Q: What does PBE0-D3(BJ) give for the gas-phase reaction B(allyl)Me2 → BMe2 + allyl (remark: not checked against measurements)?
A: The bond dissociation enthalpy at 298 K is 348.2 kJ/mol and the reaction entropy at 298 K and 1 bar is 170 J/(mol K).

Task: estimate the PBE0-D3(BJ) result for the gas-phase reaction AlF(OH)2 → Al(OH)2 + F (remark: not checked against measurements).
Answer: bond dissociation enthalpy at 298 K 627.9 kJ/mol and reaction entropy at 298 K and 1 bar 133 J/(mol K)

Task: estimate the r²SCAN-D4//PBE0-D3(BJ) result for the gas-phase reaction GeCl4(C2H4) → GeCl4 + C2H4 (remark: not checked against measurements; a ligand is only loosely held).
Answer: bond dissociation enthalpy at 298 K 4.5 kJ/mol

Task: estimate the r²SCAN-D4//PBE0-D3(BJ) result for the gas-phase reaction CdCl2 → CdCl + Cl.
Answer: bond dissociation enthalpy at 298 K 377.4 kJ/mol

Q: What does ωB97M(2)//PBE0-D3(BJ) give for the gas-phase reaction Ir(hfac)3 → Ir(hfac)2 + hfac (hfac: hexafluoroacetylacetonato) (remark: not checked against measurements)?
A: The bond dissociation enthalpy at 298 K is 355.1 kJ/mol.

Q: What does ωB97M(2)//PBE0-D3(BJ) give for the gas-phase reaction NiCl2(AsH3) → NiCl2 + AsH3 (remark: this method missed its lab check)?
A: The bond dissociation enthalpy at 298 K is 70.3 kJ/mol.

Q: What does PBE0-D3(BJ) give for the gas-phase reaction Sr(OiPr)2 → Sr(OiPr) + OiPr (remark: not checked against measurements)?
A: The bond dissociation enthalpy at 298 K is 362.6 kJ/mol and the reaction entropy at 298 K and 1 bar is 155 J/(mol K).

Q: What does ωB97M-V//PBE0-D3(BJ) give for the gas-phase reaction Zr(OMe)3(OEt) → Zr(OMe)2(OEt) + OMe (remark: not checked against measurements)?
A: The bond dissociation enthalpy at 298 K is 464.7 kJ/mol, the Gibbs energy of reaction at 298 K and 1 bar is 410 kJ/mol, the Gibbs energy of reaction at 500 K and 1 bar is 370 kJ/mol and the Gibbs energy of reaction at 700 K and 1 bar is 329 kJ/mol.